Calculated properties

DD-RSH-CAM predicts that an Au substitutional on Mg in rutile magnesium fluoride has a dNN(Au–F) at q = -1 of 2.28 angstrom, a Δr(Au) from the lattice site, q = -1 of 0.02 angstrom, a dNN(Au–F) at q = -3 of 2.55 angstrom and a Δr(Au) from the lattice site, q = -3 of 1.52 angstrom.
r2SCAN predicts that an Au substitutional on Al in alpha-aluminium fluoride (remark: this charge state isn't settled) has a dNN(Au–F) at q = +2 of 1.92 angstrom, a Δr(Au) from the lattice site, q = +2 of 0.01 angstrom, a dNN(Au–F) at q = 0 of 2.06 angstrom, a Δr(Au) from the lattice site, q = 0 of 0.01 angstrom, a dNN(Au–F) at q = -1 of 2.11 angstrom and a Δr(Au) from the lattice site, q = -1 of 0.01 angstrom.